formula & symmetry & method & incompressibility [GPa] & measured \\
\hline
Cs2Ge2Se5 & I-42m & r2SCAN+rVV10 & 14 & - \\
GaTi$_{4}$As & P$\bar{6}$m2 & r2SCAN & 132 & - \\
ScKO$_{2}$ & R$\bar{3}$m & r2SCAN+rVV10 & 113 & - \\
AgGaS2 & Pna21 & r2SCAN+rVV10 & 71 & AgGaS2 (I-42d): bulk modulus 66.8 GPa \\
La2Gd4O9 & C2/m & r2SCAN & 136 & - \\
Mn2Si2O5(TeO3) & Cm & r2SCAN+U & 49 & - \\
AlCu$_{2}$Ba & R$\bar{3}$m & r2SCAN & 54 & - \\
GaCo$_{2}$Ge$_{2}$ & P$\bar{3}$m1 & PBEsol & 155 & - \\
Cu$_{2}$Zr$_{2}$Mg & P4/mbm & PBEsol & 109 & - \\
ZnYPO & R$\bar{3}$m & r2SCAN & 108 & - \\
AlCuBPN$_{4}$ & I$\bar{4}$ & r2SCAN & 268 & - \\
NbRuCa$_{2}$O$_{6}$ & P2$_{1}$/c & r2SCAN & 185 & - \\